DFT results

1. tetragonal CaMg4La5(110) surface (P4/mmm, no. 123), d_slab = 11.1 Å: r2SCAN meta-GGA E_surf 0.79 J m⁻²
2. trigonal ordered Mg0.5Zn0.5S(11-20) surface (P3m1, no. 156), d_slab = 3.9 Å: HSE12 (remark: doubtful: it includes the strain energy of another functional's geometry) E_surf 0.43 J m⁻²
3. monoclinic Rh2NiInB (P2/m, no. 10), Se_B, 1 of 6 replaced: optB88-vdW (remark: doubtful: it includes the strain energy of another functional's geometry) substitution energy 2.62 eV
4. tetragonal MgSO4(100) surface (I-4, no. 82), d_slab = 10.4 Å: DFT-LDA E_vac − E_CBM 3.48 eV
5. monoclinic AuSnAs (C2, no. 5): HSE06 hybrid DFT calculated lowest direct band-gap energy E_dir 0.916 eV
6. Ag2Ti2HfS6 (P-31m), neutral S vacancy, 33-atom cell, from the pure elements: PET-OMat-S (machine-learned potential) ΔEf 2.23 eV
7. orthorhombic InAl2As3 (Cmc2_1, no. 36): HSE06 hybrid DFT calculated largest spacing between adjacent energy levels near the Fermi level 2.015 eV, calculated energy gap between occupied and unoccupied states 2.015 eV
8. rhombohedral Bi3InO6 (R-3, no. 148), Se_O (4-fold site), 1 of 24 replaced: GW (G₀W₀@r2SCAN) calculated largest spacing between adjacent energy levels near the Fermi level 2.865 eV, calculated energy gap between occupied and unoccupied states 2.865 eV
9. rhombohedral AgSCO3F3 (R-3, no. 148), free-standing 2D crystal, thickness 1 layer: HSE06+D3(BJ) E_vac − E_CBM 3.35 eV
10. orthorhombic Ca2MgCu3Sn4 (C222, no. 21), Li_Cu (8-fold site), 1 of 9 replaced: AM05 (remark: doubtful: it includes the strain energy of another functional's geometry) substitution energy -0.56 eV
11. ilmenite NiTiO3 (R-3), (11-20) surface, 7.5 Å film: PBEsol+DMFT (remark: not the ground state) largest lasting magnetic moment of any d shell in the paramagnetic regime 1.873 μB, maximum equal-time d-shell moment 1.913 μB
12. orthorhombic FrRb4H5(100) surface (Immm, no. 71), d_slab = 6.4 Å: HISS calculated lowest direct band-gap energy E_dir 2.922 eV
13. cubic MgLaZnIn(110) surface (F-43m, no. 216), d_slab = 12.8 Å: HSE06 hybrid DFT (remark: doubtful) work function 3.67 eV
14. monoclinic ordered In0.625Al0.375As (Cm, no. 8), Zn_Al (site 2 of 3), 1 of 6 replaced: r2SCAN+rVV10 (remark: doubtful: it includes the strain energy of another functional's geometry) substitution energy 1.21 eV
15. tetragonal CrNi5(110) surface (P4/mmm, no. 123), d_slab = 8.6 Å: HSE12 net spin moment 1.41 μB per atom
16. orthorhombic WMoS3Se (Pmn2_1, no. 31), free-standing 2D crystal, N = 2 layers: r2SCAN+D3(BJ) harmonic mean of the directional hole effective masses 1.096 m0
17. Pt4Pd4Bi (I4/mmm), (100) surface, 4.2 Å film: HSE06 hybrid DFT (remark: doubtful: it includes the strain energy of another functional's geometry) E_surf 1.66 J m⁻²
18. cubic Ir6Al2B(111) surface (Fm-3m, no. 225), d_slab = 18.1 Å: HSE06 hybrid DFT calculated energy gap 0.00 eV
19. trigonal In3PAs2(10-10) surface (P-3m1, no. 164), d_slab = 6.8 Å: DFT (PBEsol) work function 4.59 eV
20. BaCaAg2Zn2 (C2/m), Mg substituting for Ca, 1 in 4: vdW-DF3-opt2 (remark: doubtful: it includes the strain energy of another functional's geometry) substitution energy 0.54 eV
21. monoclinic ordered Hf0.5Zr0.5S2 (C2/m, no. 12), free-standing 2D crystal, N = 2 layers: HISS calculated energy gap 2.40 eV
22. rhombohedral YScCS(11-20) surface (R3m, no. 160), d_slab = 5.3 Å: DFT (PBEsol) E_surf 1.91 J m⁻²
23. orthorhombic Au2Al (Cmc2_1, no. 36), neutral V_Au (9-fold site), 36-site supercell: r2SCAN meta-GGA mean outward NN displacement Δr around the defect -0.168 Å, largest atomic shift in the host crystal 0.519 Å
24. orthorhombic Zn3SSeTe (Imm2, no. 44), I_Se, 1 of 5 replaced: DFT (PBEsol) substitution energy 1.67 eV
25. trigonal CoNiCu4 (P3m1, no. 156): DFT (PBEsol) (remark: without LO-TO splitting) highest Γ-point phonon frequency 293 cm-1
26. trigonal CsFeMo2O8 (P-3, no. 147), neutral V_Mo, relative to the pure elements, supercell of 36 atoms: HSE06 hybrid DFT (remark: not the ground state; doubtful: it includes the strain energy of another functional's geometry) ΔEf 11.49 eV
27. Pd8Ag, thin (100)-oriented layer, ≈8-Å-thick layer, film plane {110} in the underlying cubic frame, outermost Pd exchanged for Au: DFT (PBEsol) mean nearest-neighbour (NN) spacing 2.735 Å, separation of the outermost nuclei along the surface normal 7.044 Å, first-neighbor distance from a substitutional site to the film's host atoms 2.756 Å
28. monoclinic Sc2BiSbTe6 (Pm, no. 6): r2SCAN+D3(BJ) (remark: doubtful) effective mass of electrons 0.89 m0
29. orthorhombic SrNiF4(010) surface (Cmc2_1, no. 36), d_slab = 7.2 Å: DFT (PBEsol) (remark: not the ground state) E_vac − E_CBM 4.75 eV
30. Hf2TaSe3Te3 (Cm), sheet, 2 layers: TM calculated energy gap 0.00 eV
31. rhombohedral MnC2O6 (R-3, no. 148), free-standing 2D crystal, N = 2 layers: DFT-LDA net spin moment 0.33 μB per atom
32. orthorhombic Na2PtS2(100) surface (Cmc2_1, no. 36), d_slab = 3.6 Å: HISS calculated energy gap 2.18 eV